Simulation summary

Task: estimate the transition-state theory on optB88-vdW//r2SCAN+rVV10 result for the reaction [C6H4N3]* + HfCp(NMe2)3 → NMe2* + [C6H4N3]Hf(C5H5)(NMe2)2* (HfCp(NMe2)3 = (cyclopentadienyl)tris(dimethylamido)hafnium) at a full inhibitor layer of benzotriazole (bound by benzotriazole + OH* → C6H4N3* + H2O; 4.2 per nm²) on a-HfO$_{2}$ with an OH site density of 6.7 sites/nm² (supercell area 1.19 nm², p$_{gas}$ = 10 Pa) (remark: not checked against measurements; a higher saddle may lie on the way; from a constrained structure, not a true saddle; one patch of a glass that a learned potential made; with estimated vibrations).
Answer: Arrhenius activation energy of the reaction from the adsorbed state (250 °C) 2.82 eV, log10 of the rate constant of the reaction from the adsorbed state in s⁻¹ (250 °C) -19.0 and log10 of the reaction probability per collision (250 °C) -27.8

Q: What does transition-state theory on rev-vdW-DF2//r2SCAN+rVV10 give for RuO4 adsorbed on a full inhibitor layer of 2,2,6,6-tetramethyl-3,5-heptanedione (enol) (bound by Hthd → C11H19O2* + ½ H2; 1.7 per nm²) on bare (100) face of TiN (supercell area 1.78 nm², p$_{gas}$ = 10 Pa) (remark: not checked against measurements; its electronic state is in doubt; with estimated vibrations)?
A: The log10 of the equilibrium fractional coverage by the intact molecule, ignoring reactions (250 °C) is 0.0.